DFT results

an unsaturated As bond with As, Ga and In back-bonds, one each, near the interface of Al₂O₃ on As-terminated In₀.₅Ga₀.₅As(001) (1.4 Å into the In0.5Ga0.5As from interface 2, the lower As-terminated (001) face of In0.5Ga0.5As against Al2O3, total charge 0, reaction: among the atoms of As• + H2S, a step that forms As-S) was studied in LC-ωPBE (remark: one path at one site in one model; the start was held apart, and is no minimum; not checked against measurements), where its energy of the initial state relative to the neutral dangling bond alone and H2S in the gas equals -0.17 eV.